Simulation summary

At the r2SCAN+rVV10 level, Cs2RbIrCl6 (space group Fm-3m) shows a vibrational free energy (50 K) of 23 meV/atom, a vibrational free energy (100 K) of 15 meV/atom, a vibrational free energy (200 K) of -15 meV/atom, a vibrational free energy (298 K) of -56 meV/atom, a vibrational free energy (600 K) of -225 meV/atom and a vibrational free energy (1000 K) of -508 meV/atom.

At the r2SCAN+rVV10 level, KSnSb (space group P63mc) (remark: without LO-TO splitting) shows a top optical phonon of 182 cm-1.